{"compound": "amorphous InGaZnO4", "system": "Zn atom (bonded to 4 O; 2.91 Å from the defect) at an O vacancy (charge +2; the missing O was bonded to 2 Ga and 1 Zn; nearest metals Zn at 1.8 Å, Ga at 2.2 Å, Ga at 2.3 Å, Zn at 2.9 Å and Zn at 3.4 Å)", "method": "r²SCAN", "remark": "such values missed their lab check; a learned potential made the glass", "zinc-67 quadrupolar coupling C_Q [MHz]": -20.2, "asymmetry η_Q of the quadrupole coupling tensor": 0.45}